We ran DFT-r2SCAN on a Zn atom (bonded to 4 O; 3.28 Å from the defect) at an O vacancy holding one H (charge +1; as H on metal; the missing O was bonded to 1 Ga and 3 Zn; nearest metals Zn at 1.9 Å, Ga at 2.0 Å, Zn at 2.0 Å, Zn at 2.4 Å and Zn at 3.1 Å) in amorphous Ga-Zn-O with Ga:Zn = 1:5 (remark: such values missed their lab check; a learned potential made the glass) and found that its quadrupole coupling C_Q of ⁶⁷Zn is -19.2 MHz and its field-gradient asymmetry η is 0.79.
When a bismuth atom occupying a sulfur lattice site in 1T-hafnium disulfide (with the pure elements as reservoirs) is calculated with DFT-HSE06 (remark: not checked against measurements), the formation energy with Fermi level at valence band top (charge -1) is 5.28 eV.
When the reaction H2O2 + SiF2(OH)(CH2SiH3) → H2O + SiF2(OH)(OCH2SiH3) in aqueous solution (undissociated molecules at 1 mol/L in pure water, no explicit solvent) is calculated with r2SCAN-D4/SMD//B3LYP-D4 (remark: checked against only a few measurements), the Gibbs energy of reaction at 25 °C is -293.0 kJ/mol.
We ran transition-state theory on HSE06-D3(BJ)//r2SCAN+rVV10 on the reaction NH3(g) → NH2* + H* (dissociative adsorption; NH2 goes to the Ge adatom and H to the Ge rest atom) at an adatom and the nearest rest atom (bare Ge and bare Ge) on clean Ge(111)-2×2 adatom surface (1.66 nm² cell) (remark: r2SCAN+rVV10 missed its lab check on barriers) and found that its log10 of the rate of crossing the barrier in s⁻¹ (from the gas at 1 Torr, per free site, 300 °C) is -1.5, its log10 of the rate of crossing the barrier in s⁻¹ (from the gas at 1 Torr, per free site, 400 °C) is -1.0, its log10 of the rate of crossing the barrier in s⁻¹ (from the gas at 1 Torr, per free site, 500 °C) is -0.5, its log10 of the rate constant of crossing the barrier in s⁻¹ (from the adsorbed state, 300 °C) is 4.7, its log10 of the rate constant of crossing the barrier in s⁻¹ (from the adsorbed state, 400 °C) is 5.7 and its log10 of the rate constant of crossing the barrier in s⁻¹ (from the adsorbed state, 500 °C) is 6.5.
We ran r2SCAN+rVV10 on an F atom (bonded to 2 In of the surface) of reacted ClF3 (split into Cl (on As and In), F (on Ga), F (on In) and F (on Ga and In)) on clean In0.5Ga0.5As(110) slab (coverage 0.69 per nm²) (remark: the alloy is an ordered stand-in; other products may be lower) and found that its shortest bond length F-In (to the surface) is 2.09 Å, its longest bond length F-In (to the surface) is 2.11 Å and its height above the adsorbate-free surface's top heavy atom is -1.2 Å.
We ran r2SCAN+rVV10 on a slab model of the orthorhombic Pca21 HfO2 (111) surface (free-standing, 6 cation layers) (polar axis c, 1×2 cell, with 2 × (OH⁻ added on the positive face and H⁺ added on the negative face), doped with 2 Al for Hf and 1 O vacancy per 90 Å² cell, dopants in the outermost cation layer at the polarization's positive face) (remark: this method missed its lab check; includes a lasting rearrangement of the host) and found that its segregation energy from the film's middle (negative if favorable) is -1.350 eV per Al.
We ran r2SCAN+rVV10 on the reaction GaBr3* → GaBr3(g) at the added Ga atom (originally bonded to 6 F) on GaF3(01-12) with one added GaF3 unit (2.01 nm² cell) (remark: not checked against measurements) and found that its desorption energy of the etch product is 2.30 eV.
We ran harmonic transition-state theory on r2SCAN+rVV10//rev-vdW-DF2 on the reaction Ir(MeCp)(cod)* → Ir(cyclo[CCH2CH2CHCHCH2CH2CH])(MeCp)* + H* on Ir(211) precovered with 5.5 H per nm² (1.82 nm² cell, cod: 1,5-cyclooctadiene) (remark: the same calculation in rev-vdW-DF2 missed its lab check on clean surfaces' barriers; an adsorbate's ring lies on the surface, and has nearly left its metal; the barrier may be far too high, as the path may not begin at the reactant's lowest pose; may be too fast, as any rise to the separated fragments isn't counted) and found that its log10 of the forward rate constant in s⁻¹ (200 °C) is 8.8, its log10 of the forward rate constant in s⁻¹ (300 °C) is 9.5 and its log10 of the forward rate constant in s⁻¹ (400 °C) is 9.9.
We ran DFT-HSE06 on a technetium atom occupying an aluminum lattice site in aluminum nitride (AlN) (net spin 0 μB at charge 0 and 1 μB at charge -1, in a metastable form at charge -1) (remark: such energies were too low in their lab check) and found that its vertical emission energy if radiative (electron capture at charge 0) is 0.54 eV, its vertical photoionization energy (electron release from charge -1) is 2.07 eV, its vertical emission energy if radiative (hole capture at charge -1) is 3.52 eV and its vertical photoionization energy (hole release from charge 0) is 5.05 eV.
When Hf migration by the vacancy mechanism in zinc-blende InP (F-43m) (path: the lowest for long-range travel, on In's site, paired with a vacancy of In, charge -2) is calculated with DFT-PBEsol (remark: the same calculation in r2SCAN missed its lab check), the lowest principal value of the saddle's elastic dipole less the ground state's orientation average (positive if it expands the crystal) is -2.0 eV, the middle principal value of the saddle's elastic dipole less the ground state's orientation average (positive if it expands the crystal) is 1.6 eV and the highest principal value of the saddle's elastic dipole less the ground state's orientation average (positive if it expands the crystal) is 4.5 eV.
We ran r2SCAN on r2SCAN+rVV10 geometries on an O atom (in C4H10AlO3; bonded to 2 O) of the adsorbed product of the step O-AlEt2* + O3 → O-AlEt(OOOEt)* (earlier: AlEt3 monomer binds at O-H and loses Et as C2H6) on (101) face of alpha-cristobalite SiO2 carrying 4.9 hydroxyls per square nanometre as single silanols (coverage 0.61 per nm²) (remark: the product may have lower forms; less sure, as electrons probably drifted into a level that the hole pulls down) and found that its Bader charge of O (with the core hole, counting its charge) is 0.02 e and its adsorbate's gain of Bader electrons with the core hole (which overstates the charge transfer) is 0.15.
We ran DFT-r2SCAN on a Zn atom (neighbours O at 1.96, 1.97, 2.01 and 2.02 Å; nearest metal Zn at 2.75 Å; 2.35 Å from the defect) at interstitial H (charge +1; as a hydroxyl; nearest metals Zn at 2.3 Å, In at 2.6 Å, In at 2.7 Å, In at 2.7 Å and In at 2.8 Å) in amorphous In-Zn-O with In:Zn = 2:1 (remark: not checked against measurements; a learned potential made the glass; the structure isn't a minimum in HSE06; without the cell's charged background, about 0.2 eV higher per unit of positive charge; with the core hole its sign may differ) and found that its initial-state Zn 1s binding-energy shift (relative to its element's mean in the defect-free film) is 0.46 eV and its initial-state Zn 1s binding-energy shift (relative to the same atom without the defect) is 0.31 eV.